Computed values

formula, symmetry, system, method, result
tetragonal Y3Au2Al, #123, -, HSE06, density of states within about 0.4 eV of the Fermi level 0.425 states/eV per atom; shear modulus (Hill average) 37.86 GPa; Young's modulus (Hill average) 97.85 GPa; elastic constant C11 117.1 GPa; elastic constant C12 57.68 GPa; elastic constant C13 60.19 GPa
Ti3Pt2Zn, Pmma, "V substituting for Ti (next to 4 Pt, 4 Ti and 4 Zn), 1 in 12", r²SCAN, density of states within about 0.4 eV of the Fermi level 0.617 states/eV per atom; spin polarisation near the Fermi level 7.28 %; largest spin moment on one atom 1.731 μB